We ran r²SCAN on the Pd interstitial (Pdᵢ) in rutile titania and found that its QTAIM charge of the Pd atom with the defect in the +4 charge state is 1.41 e, its QTAIM charge of the Pd atom with the defect in the +3 charge state is 1.18 e, its QTAIM charge of the Pd atom with the defect in the +2 charge state is 0.89 e and its QTAIM charge of the Pd atom with the defect in the 0 charge state is 0.35 e.